With transition-state theory on r2SCAN+rVV10, we obtain for the reaction O-H* + HfCp(NMe2)3 → O-Hf(C5H5)(NMe2)2* + HNMe2 (HfCp(NMe2)3 = (cyclopentadienyl)tris(dimethylamido)hafnium) at a full inhibitor layer of 1,3-dimethylimidazol-2-ylidene (bound by IMe + H* → C5H9N2*; 0.8 per nm²) on a-HfO₂ slab with 6.7 surface OH per nm² (at a gas pressure of 10 Pa, in a 1.19 nm² simulation cell) (remark: not checked against measurements; from a constrained structure, not a true saddle; one patch of a glass that a learned potential made; the rate leaves out the wait in a deeper state, so may be far too fast; the top may be a constrained point on the way into the layer; with estimated vibrations) a log10(k_rev/s⁻¹) at 250 °C of 0.2 and a lg of the reactive collision probability at the surface at 250 °C of -1.4.
With transition-state theory on r2SCAN+rVV10, we obtain for the reaction Ru(EtCp)(NC4H4) → C11H12NRu* + H* (by C-H scission, on the surface's metal atoms; Ru(EtCp)(NC4H4) = (ethylcyclopentadienyl)(pyrrolyl)ruthenium) at a full inhibitor layer of bis(dimethylamino)dimethylsilane (bound by SiMe2(NMe2)2 → SiC4H12N* + C2H6N*; 1.1 per nm²) on bare TiN(100) surface (at a gas pressure of 10 Pa, in a 1.78 nm² simulation cell) (remark: not checked against measurements; an unconfirmed saddle; with estimated vibrations) a log10(k_rev/s⁻¹) at 250 °C of 7.6 and a lg of the reactive collision probability at the surface at 250 °C of -14.3.